Computed values

crystal	space group	functional	result
Pb3O3H2I2	C2/m	r²SCAN	O–H nearest-neighbor distance 0.97 Å; Pb–O nearest-neighbor distance 2.34 Å; Pb–I nearest-neighbor distance 3.23 Å
PbSnBr4	C2/m	HSE	computed bandgap 2.7 eV
Ni3RhPt2	P4/mmm	r²SCAN	magnitude of the Ni spin magnetic moment with spin-orbit coupling 0.95 μB; magnitude of the Rh spin magnetic moment with spin-orbit coupling 0.94 μB; magnitude of the Pt spin magnetic moment with spin-orbit coupling 0.34 μB; net spin moment with SOC 4.21 μB per formula unit
NpFeCd2O6	P-1	r2SCAN+U	depth of the other spin channel's band edge below the valence band maximum 1.01 eV; opposite-spin CBM relative to the overall CBM 0.38 eV
Tl2AgUSe4	P2/m	r2SCAN+rVV10	effective electron mass in the b direction 2.6 m_0; electron effective mass at 2° from [10−1] 3.5 m_0; electron effective mass at 13° from [101] 8.8 m_0
Rb2YInCl6	P21/c	r2SCAN+SOC	Eg (r2SCAN+SOC) 3.69 eV
Zn2Au4CuY	R-3m	r²SCAN	incompressibility 112 GPa
LiYPaSe4	Imma	r2SCAN+rVV10	EFG Vzz (Li) -0.031 ×10²¹ V/m²; asymmetry parameter of the electric field gradient at Li 0.60; modulus of the lithium nuclear quadrupole coupling e²Qq/h 0.030 MHz; highest nuclear quadrupole resonance frequency of lithium 0.016 MHz; EFG Vzz (Y) 1.22 ×10²¹ V/m²; asymmetry parameter of the electric field gradient at Y 0.01